Calculated properties

amorphous oxide with a metal composition of In:Ga:Zn = 3:1:1, In atom (bonded to 4 O at 2.02 to 2.12 Å), quenched sample no. 7, free of defects; HSE06 on r2SCAN geometries (remark: such values missed their lab check, which had only other elements; a learned potential made the glass); indium-115 quadrupolar coupling C_Q -270 MHz
amorphous indium zinc oxide with an atomic In:Zn ratio of 1:2, In atom (bonded to 6 O; 3.24 Å from the defect) at interstitial H (charge -1; as a hydroxyl; nearest metals Zn at 2.4 Å, In at 2.5 Å, Zn at 2.6 Å, In at 2.7 Å and Zn at 2.7 Å); LAK on r2SCAN geometries (remark: such values missed their lab check, which had only other elements; a learned potential made the glass; it may ionize in a larger cell; metals trap two of the electrons, and in HSE06 such forms are almost never as stable as charge +1); indium-115 quadrupolar coupling C_Q -229 MHz
amorphous oxide with a metal composition of In:Ga:Zn = 4:1:1, In atom (bonded to 6 O at 2.06 to 2.54 Å), quenched sample no. 5, free of defects; DFT (r2SCAN) (remark: such values missed their lab check, which had only other elements; a learned potential made the glass); indium-115 quadrupolar coupling C_Q -184 MHz; electric field gradient asymmetry parameter 0.38
amorphous In-Ga oxide (In:Ga = 3:1), In atom (bonded to 6 O at 2.08 to 2.45 Å), defect-free, quenched sample 7; HSE06 on r2SCAN geometries (remark: such values missed their lab check, which had only other elements; a learned potential made the glass; the sign means little, as η is near 1); indium-115 quadrupolar coupling C_Q -240 MHz